First-principles data

Within LDA, In3AlSc2Y2N8 (space group P2) is found to have a mean electron effective mass of 0.18 m_e.
Within PBE, Hf2O2STe (space group P21) is found to have a mean electron effective mass of 0.94 m_e.
TiHfBiLiO6 (space group R3) was studied in PBEsol, where its mean electron effective mass equals 0.85 m_e.
Within PBE+D3(BJ), a nanosheet of Sn2TiS6 (space group C2/m) (thickness 1 layer) is found to have a mean electron effective mass of 0.77 m_e.
A sheet of orthorhombic GeS (space group Pnma) (1 layer) was studied in rev-vdW-DF2, where its mean electron effective mass equals 0.91 m_e.
InGaSeTe (space group Cm) was studied in r²SCAN+D3(BJ)-ATM+SOC, where its mean electron effective mass equals 0.14 m_e.
Li4SiGeO6 (space group Cm) was studied in PW91, where its mean electron effective mass equals 0.58 m_e.
InAl2GaO6 (space group Cm) was studied in PBE, where its mean electron effective mass equals 0.28 m_e.